## (100)-oriented Si slab with a 2×1 reconstruction and every dimer atom singly terminated by Cl, one impact of a neutral 25 eV Ar atom, incident along the normal, on a line that passes 1.91 Å from Si 1.2 Å below the top and 0.14 Å from Si 2.5 Å below the top, slab at 0 K
r²SCAN molecular dynamics results
remark: one trajectory, not a mean
closest approach of the projectile to any Cl atom: 2.63 Å
closest approach of the projectile to any Si atom: 1.61 Å
greatest recoil energy of any of the slab's Si atoms: 11.79 eV
greatest recoil energy of any of the slab's Cl atoms: 0.15 eV